Within DFT-r2SCAN, tetragonal Ca2YSc in P4mm is found to have an average volume per atom of 35.4 Å³ per atom.